crystal; symmetry; system; theory; remark; result
tetragonal Zn2Mn2AsSb; P4mm; -; GGA-PBEsol; -; theoretical electronic band gap 0.00 eV
Ta2Nb2CN3; P4/mmm; -; GGA-PBEsol; doubtful: it includes the strain energy of another functional's geometry; heat of formation -1.10 eV/atom
tetragonal FeIr2Ni; P4/mmm; -; PET-OMat-S (machine-learned potential); not the ground state; atomic volume 13.0 Å^3/atom
monoclinic In3Cu5O4; C2; -2% (001) biaxial strain; r²SCAN; -; "strain-induced change in total energy 1.230 meV atom⁻¹; average in-plane stress (tensile positive) -0.342 GPa"
orthorhombic ZrTi3V2N6; Pmm2; +1.6% (001) biaxial strain; GFN1-xTB (tight binding); -; "strain-induced change in total energy 7.011 meV atom⁻¹; average in-plane stress (tensile positive) 7.359 GPa"
orthorhombic Ga3Al2NSb4; Imm2; -; GGA-PBE; -; atomic volume 25.3 Å^3/atom
GST124 (GeSb2Te4); -; 2D sheet; HSE06@PBE; doubtful; valence band maximum below the vacuum level 5.15 eV
tetragonal SrCaZrTiO6; I-4; uniaxial strain ε = -1% along [100]; LDA; -; "strain-induced change in total energy 0.845 meV atom⁻¹; uniaxial stress σ (positive in tension) -2.232 GPa"
rhombohedral Sr2Hg4CdAl; R-3m; -; GGA-PBE; -; heat of formation -0.32 eV/atom
trigonal Ga2CS; P3m1; -; GGA-PBE; -; hole eff. mass (directional harmonic avg.) 0.298 m_0
MgS2; R-3m; started as R-3m; LDA (VWN); -; theoretical electronic band gap 0.80 eV
tetragonal Ag2CoV2O7; P-421m; -; PBE+U; -; largest atomic spin magnetic moment 2.680 Bohr magnetons
orthorhombic Ge3Si3N8; Imm2; -; r²SCAN; -; theoretical smallest valence-to-conduction band gap at the same k-point 2.796 eV
Bi6Se2Te7; C2/m; -; HSE; -; theoretical smallest valence-to-conduction band gap at the same k-point 0.899 eV
Mg4S3Te; Pm; -; SCAN; -; average electron effective mass 0.26 m_0
cubic Pt3Hg; Pm-3m; +1.6% (111) biaxial strain; LDA; -; lowest zone-center optical phonon frequency (negative if imaginary) 97.00 1/cm
monoclinic Ir2Ni6GeSi7; Pm; +0.5% (001) biaxial strain; r²SCAN; -; "unit-cell edge length a 5.223 angstrom; unit cell dimension b 3.430 angstrom; cell parameter along the c axis 11.46 angstrom; theoretical density 8.133 g/cm3; mean nearest-neighbour distance 2.313 angstrom; shortest Ir–neighbor distance in the first coordination shell 2.334 angstrom"
trigonal Ga2CO; P3m1; under 2.5 GPa; GGA-PBEsol; -; atomic volume 12.3 Å^3/atom
ZrNbO4; P21/m; -; GGA-PBEsol; -; heat of formation -2.98 eV/atom
rhombohedral RbLaS2; R-3m; +2% (0001) biaxial strain; HSE06@PBE; -; theoretical smallest valence-to-conduction band gap at the same k-point 3.887 eV
ZrWN2; P-6; -; GGA-PBEsol; -; "unit-cell edge length a 5.213 angstrom; cell parameter along the c axis 5.837 angstrom; theoretical density 10.99 g/cm3; mean nearest-neighbour distance 2.114 angstrom"
CdCoBr4; -; sheet, +1% biaxial strain in its plane; r²SCAN; -; CBM depth below vacuum 5.28 eV
cubic Zr3Sn; Fm-3m; uniaxial strain ε = +1.5% along [111]; GGA-PBEsol; -; "electronic DOS in a window of about ±0.2 eV centered on the Fermi energy 1.464 states/eV per atom; ⟨vF⟩ 2.213 10⁵ m/s; strain-induced change in total energy 2.079 meV atom⁻¹; uniaxial stress σ (positive in tension) 2.012 GPa"
monoclinic RuPdNi2Ge4; Pm; +0.75% (100) biaxial strain; GGA-PBE; -; "electronic DOS in a window of about ±0.2 eV centered on the Fermi energy 0.383 states/eV per atom; strain-induced change in total energy 0.660 meV atom⁻¹; average in-plane stress (tensile positive) 0.953 GPa"